Computed values

Compound & Space group & Functional & Remark & Ratio of bulk to shear moduli (K/G) & Longitudinal wave speed cL [km s⁻¹] & Shear-wave speed cs [km s⁻¹] & Average elastic wave velocity vm [km s⁻¹] & Debye temperature θD [K] & Lower limit of lattice thermal conductivity [W m-1 K-1] \\
\hline
monoclinic C₁₇H₂₀O & Cc & r2SCAN+rVV10 & - & 2.04 & 3.81 & 2.07 & 2.31 & 339 & 1.1 \\
cubic CuCo₄AlSe₈ & F-43m & DFT (r2SCAN) & - & 1.94 & 5.15 & 2.85 & 3.17 & 359 & 0.87 \\
monoclinic LaVN₂ & C2 & DFT (r2SCAN) & metallic, and in good metals electrons carry most of the heat & 2.25 & 6.00 & 3.17 & 3.55 & 427 & 1.1 \\
monoclinic Tb₄Mg₃Co₂ & P2/m & DFT (r2SCAN) & metallic, and in good metals electrons carry most of the heat & 1.90 & 3.54 & 1.97 & 2.19 & 226 & 0.50 \\
cubic Rb₂NpCl₆ & Fm-3m & r2SCAN+rVV10 & - & 2.10 & 2.69 & 1.45 & 1.62 & 155 & 0.32 \\
monoclinic C₅H₄CaN₂O₅ & P2₁/c & r2SCAN+rVV10 & - & 2.28 & 5.81 & 3.06 & 3.42 & 481 & 1.5 \\
Ba8AuIn2 & C2/m & DFT (r2SCAN) & metallic, and in good metals electrons carry most of the heat & 1.75 & 2.30 & 1.31 & 1.46 & 122 & 0.22 \\
monoclinic CuMgInTe₃ & Cm & r2SCAN+rVV10 & - & 2.64 & 3.66 & 1.83 & 2.06 & 195 & 0.41 \\
orthorhombic C₅H₅Cs & Pnma & r2SCAN+rVV10 & - & 3.16 & 2.73 & 1.29 & 1.45 & 188 & 0.56 \\
rhombohedral NiAsO₂ & R-3m & r2SCAN+U & metallic, and in good metals electrons carry most of the heat & 2.17 & 6.29 & 3.36 & 3.75 & 496 & 1.4 \\
rhombohedral Al₆Ge₅ & R-3c & DFT (r2SCAN) & - & 1.48 & 5.97 & 3.56 & 3.95 & 432 & 0.99 \\
orthorhombic FeGeOS & P2₁2₁2₁ & DFT (r2SCAN) & - & 1.90 & 4.44 & 2.47 & 2.75 & 313 & 0.76 \\